First-principles data

monoclinic C₂H₃NCl₄ (P2₁/m, No. 11) by r2SCAN+D4 → formation energy -0.16 eV/atom
triclinic Sr₂CuSbO₆ (P-1, No. 2) by DFT-r2SCAN → volume 12.2 Å³/atom